DFT results

According to r2SCAN+rVV10, a HgGa₄Sb₄Te(0001) slab (R3m) (outermost layer a half-occupied layer of Hg, subsurface Te, from the bulk band edges) has an electron affinity χ of 4.44 eV.

At the DFT (r2SCAN) level, a Mn₂SnS₄(010) slab (Cmmm) (outermost layer Mn₂S₂, subsurface SnS₂, from the bulk band edges) shows an electron affinity χ of 4.86 eV.

According to hybrid DFT (HSE06), a GaAl(BO₃)₂(101̄4) slab (R3̄) (outermost layer 2 O, subsurface GaAlB₂O₂, from the bulk band edges) has an electron affinity χ of 2.21 eV.

According to hybrid DFT (HSE06), a Sr₃CuRhO₆(111̄) slab (C2/c) (outermost layer Sr, subsurface Sr and 2 O, from the bulk band edges) has an electron affinity χ of 2.18 eV.

At the r2SCAN+U level, a Ba₂YMoO₆(001) slab (P1̄) (outermost layer YMoO₄, subsurface O, from the bulk band edges) shows an electron affinity χ of 3.11 eV.

At the r2SCAN+rVV10 level, an ordered Cd₀.₂₅Zn₀.₇₅Te(210) slab (P4̄3m) (outermost layer a half-occupied layer of Zn, subsurface Te, from the bulk band edges) shows an electron affinity χ of 3.89 eV.

At the hybrid DFT (HSE06) level, a CaCl₂·6H₂O(101̄1) slab (P321) (outermost layer H, subsurface O (out of HO₂), H and Cl, from the bulk band edges) shows an electron affinity χ of 1.52 eV.

At the DFT (r2SCAN) level, the (112) surface of Sr3Cu2O5 (Immm) (ending in SrO over Cu, from the bulk band edges) shows an electron affinity χ of 2.55 eV.

According to r2SCAN+rVV10, a ZrSnS₃(100) slab (Pnma) (outermost layer Sn, subsurface S (out of ZrS), S, Zr (out of ZrS) and S, from the bulk band edges) has an electron affinity χ of 3.89 eV.

According to r2SCAN+rVV10, a K₅AuP₂(101̄0) slab (P6₃/mmc) (outermost layer a half-occupied layer of K, subsurface K₃AuP₂, from the bulk band edges) has an electron affinity χ of 0.98 eV.

According to hybrid DFT (HSE06), a C₅H₆O₆U(101̄) slab (P2₁/c) (outermost layer a half-occupied layer of O, subsurface H (out of HCO₂), O (out of UH₂C₃O₂), a half-occupied layer of H, UH₂C₃O (out of UH₂C₃O₂), CO, CO₂ (out of HCO₂), H, a half-occupied layer of O and H, from the bulk band edges) has an electron affinity χ of 4.02 eV.

According to DFT (r2SCAN), the (001) surface of BaCaGaF7 (P2/c) (ending in 3 F over Ba, from the bulk band edges) has an electron affinity χ of 0.60 eV.